r2SCAN+rVV10 run on a-HfO2 (6.7 OH/nm²), inhibitor layer of methoxytrimethylsilane (bound by SiMe3(OMe) + H* → SiC3H9* + CH4O), inhibitor coverage 0.8 nm⁻² (molecules), 1.19 nm² cell (remark: one patch of a glass that a learned potential made) finished: average silicon–oxygen distance for the bonds that attach the adsorbate to the surface = 1.63 Å, average Bader partial charge of the largest surface-bound fragment of a molecule = 0.83 e, change in surface dipole moment per simulation cell from the uninhibited surface (positive when its positive end faces outward) = -0.02 e Å
r2SCAN+rVV10 run on amorphous SiO2 with 4.1 OH per nm², full inhibitor layer of trimethoxy(phenyl)silane (bound by SiPh(OMe)3 + H* → SiC8H11O2* + CH4O), 1.45 nm² cell, 2.1 molecules per nm² (remark: one patch of a glass that a learned potential made; the slab has a lower form; this layer may not form) finished: average silicon–oxygen distance for the bonds that attach the adsorbate to the surface = 1.64 Å, average Bader partial charge of the largest surface-bound fragment of a molecule = 0.86 e, change in surface dipole moment per simulation cell from the uninhibited surface (positive when its positive end faces outward) = 0.62 e Å
r2SCAN+rVV10 run on a-Al2O3 (7.2 OH/nm²), inhibitor layer of (diethylamino)trimethylsilane (bound by SiMe3(NEt2) + H* → SiC3H9* + C4H11N), inhibitor coverage 0.9 nm⁻² (molecules), 1.11 nm² cell (remark: one patch of a glass that a learned potential made; the slab has a lower form; this layer may not form) finished: average silicon–oxygen distance for the bonds that attach the adsorbate to the surface = 1.61 Å, average Bader partial charge of the largest surface-bound fragment of a molecule = 0.83 e, change in surface dipole moment per simulation cell from the uninhibited surface (positive when its positive end faces outward) = -0.07 e Å
r2SCAN+rVV10 run on a-TiO2 (4.1 OH/nm²), full inhibitor layer of bis(dimethylamino)dimethylsilane (bound by SiMe2(NMe2)2 + H* → SiC4H12N* + C2H7N), inhibitor coverage 2.0 nm⁻² (molecules), 1.46 nm² cell (remark: one patch of a glass that a learned potential made) finished: average silicon–oxygen distance for the bonds that attach the adsorbate to the surface = 1.66 Å, average nitrogen–titanium distance for the bonds that attach the adsorbate to the surface = 2.46 Å, average Bader partial charge of the largest surface-bound fragment of a molecule = 0.90 e, change in surface dipole moment per simulation cell from the uninhibited surface (positive when its positive end faces outward) = 0.75 e Å